Calculated properties

Crystal; Symmetry; Theory; Calculated energy difference ΔE_g between the smallest direct and fundamental band gaps in TASK [eV]
MgZn4O5; I-4; TASK; 0.00
tetragonal silver indium sulfide (AgInS₂); P4₁2₁2, #92; TASK; 0.00
tetragonal ZrNbWO₆(AsO₄); P4₂, #77; TASK; 0.03
InGaSe3S2; Cc; TASK; 0.10